Calculated properties

bare Co(0001), surface Co atom (bonded to 9 Co, and to C of the adsorbate; 0.1 Å above the adsorbate-free surface's top heavy atom; one of 2 alike) beside reacted RuCp2 (split into C10H9Ru (on Co) and H (on Co)), coverage 1.19 per nm² by RPBE ΔSCF on r2SCAN+rVV10 geometries (remark: its lab check passed, but had no case like this; its calibration, in a metal, may not carry over; other products may be lower; about the mean of a spin-split line) -> Co 2p3/2 binding energy (referenced to the Fermi level, calibrated to one measured line) 778.08 eV
bare CoSi2(111), ending in a Si-Co-Si trilayer, surface Co atom (bonded to 7 Si, and to C of the adsorbate; 0.5 Å below the adsorbate-free surface's top heavy atom) beside intact adsorbed acetylacetone (enol), coverage 0.91 per nm² by PBEsol ΔSCF on r2SCAN+rVV10 geometries (remark: its lab check passed, but had no case like this; its calibration, in a metal, may not carry over) -> Co 2p3/2 binding energy (referenced to the Fermi level, calibrated to one measured line) 778.59 eV